DFT results

When IrPb intermetallic [Cmcm] is calculated with DFT (LDA) (remark: doubtful: it includes the strain energy of another functional's geometry), the enthalpy of formation is 0.41 eV atom⁻¹.

When cubic scandium mononitride is calculated with DFT-PBEsol, the DOS near E_F (about ±0.4 eV) is 0.037 states/eV per atom.

We ran DFT-PBEsol on the (110) face of ordered Ba0.8Sr0.2Au [P4/mmm] (8.3 Å thin film) and found that its DOS near E_F (about ±0.2 eV) is 0.839 states/eV per atom.

We ran DFT-PBEsol on a (101)-oriented slab of Pt4Au intermetallic (film thickness ~10 Å, {531}-oriented with respect to the parent cubic axes) and found that its DOS near E_F (about ±0.2 eV) is 1.595 states/eV per atom.